[GGA-PBEsol] rock-salt LaN: Hill shear modulus = 69.24 GPa, Hill-averaged Young's modulus = 176.3 GPa, elastic tensor component C11 = 220.2 GPa, elastic tensor component C12 = 84.23 GPa, elastic tensor component C44 = 70.08 GPa, ν (Hill average) = 0.273
[MEAM (force field)] orthorhombic Co3Mn2Ni3 in #25: Hill shear modulus = 72.93 GPa, Hill-averaged Young's modulus = 193.4 GPa, ν (Hill average) = 0.326, polycrystalline longitudinal sound velocity = 5.749 km s⁻¹, polycrystalline shear wave velocity = 2.921 km s⁻¹, Debye temperature from elastic wave velocities = 435.1 K
[PET-MAD-S 1.6 (machine-learned potential)] monoclinic AsLiSe2 in #12, initial symmetry P-1: Hill shear modulus = 14.80 GPa, Hill-averaged Young's modulus = 36.18 GPa, total energy with respect to the C2/m structure = 0.00 meV atom⁻¹, ν (Hill average) = 0.222, polycrystalline longitudinal sound velocity = 3.055 km s⁻¹, polycrystalline shear wave velocity = 1.826 km s⁻¹
[PET-OMAD-S (machine-learned potential)] TaNbC2 in C2: Hill shear modulus = 143.8 GPa, Hill-averaged Young's modulus = 370.3 GPa, Γ-point frequency of the computational cell's topmost phonon branch = 685.7 1/cm, energy relative to the C2/m ordering = 0.973 meV atom⁻¹, ν (Hill average) = 0.288, polycrystalline longitudinal sound velocity = 6.547 km s⁻¹
[GGA-PBEsol] rhombohedral ordered In0.5Al0.5N in #166, in the ScAlN2 lattice: Hill shear modulus = 167.4 GPa, Hill-averaged Young's modulus = 419.7 GPa, elastic tensor component C11 = 500.6 GPa, elastic tensor component C12 = 173.7 GPa, elastic tensor component C13 = 164.4 GPa
[PET-OMat-S (machine-learned potential)] monoclinic CGe7 in #8: Hill shear modulus = 47.99 GPa, Hill-averaged Young's modulus = 116.6 GPa
[CHGNet 0.3.0 (machine-learned potential)] rhombohedral AlBiO3 in #161, under 5 GPa pressure: Hill shear modulus = 68.96 GPa, Hill-averaged Young's modulus = 182.0 GPa, elastic tensor component C11 = 273.1 GPa, elastic tensor component C12 = 139.8 GPa, elastic tensor component C13 = 116.3 GPa, elastic tensor component C33 = 232.9 GPa
[r²SCAN] In2GaPAs2 in P3m1: Hill shear modulus = 34.07 GPa, Hill-averaged Young's modulus = 86.80 GPa, elastic tensor component C11 = 113.2 GPa, elastic tensor component C12 = 40.46 GPa, elastic tensor component C13 = 34.66 GPa
[GGA-PBEsol] rhombohedral F3In in #167: Hill shear modulus = 20.26 GPa, Hill-averaged Young's modulus = 43.94 GPa, elastic tensor component C11 = 37.63 GPa, elastic tensor component C12 = -9.50 GPa, elastic tensor component C13 = 19.44 GPa, elastic tensor component C33 = 63.10 GPa
[r²SCAN] rock-salt ClK in #225: Hill shear modulus = 10.50 GPa, Hill-averaged Young's modulus = 26.65 GPa, elastic tensor component C11 = 46.70 GPa, elastic tensor component C12 = 5.49 GPa, elastic tensor component C44 = 6.45 GPa [experiment: shear modulus = 9.46 GPa (rock salt, 298 K, Hill average from single-crystal elastic constants, ultrasonic pulse), Young's modulus = 25 GPa (cubic, polycrystal, 293 K), C11 = 39.89 GPa (rocksalt), C12 = 6.9 GPa (sylvite, single crystal, 298 K), C44 = 6.2 GPa (rock-salt, single crystal, 293 K)]
[GGA-PBE] vacancy-ordered double perovskite Rb2PtBr6 in Fm-3m: Hill shear modulus = 5.17 GPa, Hill-averaged Young's modulus = 13.21 GPa, elastic tensor component C11 = 15.18 GPa, elastic tensor component C12 = 7.19 GPa, elastic tensor component C44 = 6.15 GPa
[PET-MAD-S 1.6 (machine-learned potential)] AlB2-type B2Nb in #191: Hill shear modulus = 161.5 GPa, Hill-averaged Young's modulus = 381.0 GPa, elastic tensor component C11 = 430.4 GPa, elastic tensor component C12 = 72.87 GPa, elastic tensor component C13 = 127.6 GPa, elastic tensor component C33 = 282.4 GPa [experiment: Young's modulus = 637 GPa (298 K)]
[SevenNet-l3i5 (machine-learned potential)] monoclinic O6SSeSr2 in #6: Hill shear modulus = 22.09 GPa, Hill-averaged Young's modulus = 56.68 GPa, ν (Hill average) = 0.283, polycrystalline longitudinal sound velocity = 4.218 km s⁻¹, polycrystalline shear wave velocity = 2.320 km s⁻¹, Debye temperature from elastic wave velocities = 309.0 K
[PBE+D3] defect chalcopyrite CdGa2Se4: Hill shear modulus = 18.82 GPa, Hill-averaged Young's modulus = 48.31 GPa, elastic tensor component C11 = 53.18 GPa, elastic tensor component C12 = 27.81 GPa, elastic tensor component C13 = 30.53 GPa
[SevenNet-l3i5 (machine-learned potential)] trigonal AlGa4InP6 in #156: Hill shear modulus = 36.73 GPa, Hill-averaged Young's modulus = 93.52 GPa, elastic tensor component C11 = 118.6 GPa, elastic tensor component C12 = 43.62 GPa, elastic tensor component C13 = 37.19 GPa, elastic tensor component C33 = 147.0 GPa
[MACE-MPA-0 (machine-learned potential)] tetragonal CoPtRuSi6 in #107: Hill shear modulus = 24.83 GPa, Hill-averaged Young's modulus = 70.72 GPa, elastic tensor component C11 = 186.1 GPa, elastic tensor component C12 = 117.6 GPa, elastic tensor component C13 = 158.0 GPa, elastic tensor component C33 = 203.5 GPa
[PET-OMAD-S (machine-learned potential)] cubic AlZr3 in #223, in the Nb3Al lattice: Hill shear modulus = 62.47 GPa, Hill-averaged Young's modulus = 168.4 GPa, elastic tensor component C11 = 324.9 GPa, elastic tensor component C12 = 115.2 GPa, elastic tensor component C44 = 43.55 GPa, ν (Hill average) = 0.348 [experiment: unstrained AlZr3 (L1_2, Pm-3m): Young's modulus = 135 GPa]
[MACE-MPA-0 (machine-learned potential)] Ga2B3P5 in Imm2: Hill shear modulus = 53.89 GPa, Hill-averaged Young's modulus = 137.5 GPa, ν (Hill average) = 0.276, theoretical Vickers hardness (H_v, empirical model) = 8.137 GPa, polycrystalline longitudinal sound velocity = 6.847 km s⁻¹, polycrystalline shear wave velocity = 3.809 km s⁻¹
[PET-OMat-S (machine-learned potential)] trigonal Hg5MgS6 in #156: Hill shear modulus = 16.40 GPa, Hill-averaged Young's modulus = 44.33 GPa, elastic tensor component C11 = 71.54 GPa, elastic tensor component C12 = 40.77 GPa, elastic tensor component C13 = 35.53 GPa, elastic tensor component C33 = 82.37 GPa
[CHGNet 0.3.0 (machine-learned potential)] Cu3Au-type Ir3Nb: Hill shear modulus = 42.35 GPa, Hill-averaged Young's modulus = 120.5 GPa, elastic tensor component C11 = 299.0 GPa, elastic tensor component C12 = 242.3 GPa, elastic tensor component C44 = 55.40 GPa, ν (Hill average) = 0.423
[GGA-PBE] cubic ClTl in #225: Hill shear modulus = 7.05 GPa, Hill-averaged Young's modulus = 18.75 GPa, elastic tensor component C11 = 36.95 GPa, elastic tensor component C12 = 8.98 GPa, elastic tensor component C44 = 4.29 GPa [experiment: ClTl (Pm-3m): shear modulus = 9.3 GPa, Young's modulus = 25 GPa]
[GGA-PBEsol] chalcopyrite InLiSe2: Hill shear modulus = 12.54 GPa, Hill-averaged Young's modulus = 33.22 GPa, elastic tensor component C11 = 39.16 GPa, elastic tensor component C12 = 23.81 GPa, elastic tensor component C13 = 28.13 GPa
[PET-OMAD-S (machine-learned potential)] trigonal MoNb2 in #164: Hill shear modulus = 47.85 GPa, Hill-averaged Young's modulus = 131.8 GPa, elastic tensor component C11 = 242.4 GPa, elastic tensor component C12 = 141.8 GPa, elastic tensor component C13 = 159.0 GPa, elastic tensor component C33 = 209.2 GPa
[PET-MAD-S 1.6+D3(BJ) (machine-learned potential)] HfNF in F-43m: Hill shear modulus = 82.08 GPa, Hill-averaged Young's modulus = 220.5 GPa, elastic tensor component C11 = 483.1 GPa, elastic tensor component C12 = 110.2 GPa, elastic tensor component C44 = 43.91 GPa